DFT results

With r²SCAN, we obtain for Ti₂RuNiSb₂ in I4̄2d, tetragonal a computed direct gap E_g,dir of 0.701 eV.
With r2SCAN+rVV10, we obtain for C20H10N4S2 in P-1 (at 1 GPa) a computed direct gap E_g,dir of 0.938 eV.